First-principles data

Task: estimate the r²SCAN+rVV10 result for BaGeTeO6 [P-6c2].
Answer: K0 110 GPa

Task: estimate the r²SCAN result for Rh3Mg2Sc [P-3m1].
Answer: K0 136 GPa